Computed values

Q: What does DFT-LDA give for HfZr3SiC2 (Cmcm) (remark: doubtful: it includes the strain energy of another functional's geometry)?
A: The E_mix (ref. Zr4SiC2 and Hf4SiC2, both Cmcm) is 5.655 meV/atom.

Task: estimate the r²SCAN+SOC result for Hf2Zr2SiC2 (#63) (remark: doubtful: it includes the strain energy of another functional's geometry).
Answer: E_mix (ref. Zr4SiC2 and Hf4SiC2, both Cmcm) 23.82 meV/atom